Simulation summary

| Formula | Space group | Case | Theory | Remark | Result |
|---|---|---|---|---|---|
| TiTa3Nb2C3 | P3m1, #156 | point defect Va_C[0] (site 1 of 3), 36-atom cell | HSE06 hybrid DFT | - | density of states within about 0.4 eV of the Fermi level 0.435 states/eV per atom |
| Ca2PtO4 | Pbam, #55 | (1 0 0) face, 11.4 Å film | SCAN+rVV10 | - | calculated band gap 0.6 eV |
| BiSbSi2O7 | C2, #5 | - | r2SCAN meta-GGA | - | formation energy -2.2 eV per atom |
| Hf2Zr2TiSe10 | Cm, #8 | sheet, 1 layer | r2SCAN+D3(BJ) | - | cleavage energy 0.4 J/m² |
| La3UAs4 | Pm-3m, #221 | - | GGA-PBEsol | - | energy of mixing from UAs and LaAs in the Fm-3m structure 55.67 meV/atom; Poisson's ratio (Hill average) 0.256; longitudinal speed of sound in a polycrystal 4.272 km/s; transverse speed of sound in a polycrystal 2.448 km/s; elastic Debye temperature 269.6 K |
| Y2Pt9Sb | P4/mmm, #123 | point defect Zr_Y, 1 in 4 | TM | doubtful: it includes the strain energy of another functional's geometry | substitution energy -0.4 eV |
| Ba2SrAg | Pnma, #62 | (0 1 0) face, 11.1 Å film | r2SCAN meta-GGA | - | calculated band gap 0.0 eV |
| BaPdZn2 | R3m, #160 | - | r2SCAN meta-GGA | - | lattice constant a 4.456 Å; lattice constant c 16.97 Å; density 6.392 g/cm³; mean distance to the nearest neighbour 2.744 Å; shortest distance between two atoms 2.578 Å |
| rock-salt cadmium(II) sulfide | Fm-3m, #225 | point defect Lu_Cd, 6.25% Lu | r2SCAN meta-GGA | - | lattice constant a 5.470 Å; mean distance from the doped site to its 6 nearest neighbours 2.700 Å; change in volume per atom 0.916 % |
| In5GaP4Sb2 | Cm, #8 | - | HSE06 hybrid DFT | doubtful: it includes the strain energy of another functional's geometry | energy of mixing from Ga3P2Sb and In3P2Sb in the Cm structure 6.783 meV/atom |
| CaMgY2 | P4mm, #99 | point defect W_Ca, 1 in 8 | r2SCAN+SOC | - | density of states within about 0.4 eV of the Fermi level 1.147 states/eV per atom |
| Y2FeIn8 | Cmmm, #65 | - | PBEsol+DMFT | not the ground state | largest lasting moment of a d shell in the paramagnet 0.832 μB; largest instantaneous moment of a d shell 1.911 μB |
| Fe7Co | P4/mmm | - | vdW-DF2 | - | volume 12 Å³ per atom |
| SbAs2Se6 | C2/c, #15 | (1 1 0) face, 15.8 Å film | r2SCAN meta-GGA | doubtful | density of states within about 0.2 eV of the Fermi level 0.217 states/eV per atom |
| Ir3RhAl4 | I4/mmm | (100) surface, 10.6 Å film | r2SCAN+SOC | - | work function 5.1 eV |
| Ba2SrCa | P4mm | Mg substituting for Ba (next to 8 Ba, 4 Ca and 2 Sr), 1 in 16 | BEEF-vdW | doubtful: it includes the strain energy of another functional's geometry | substitution energy 0.3 eV |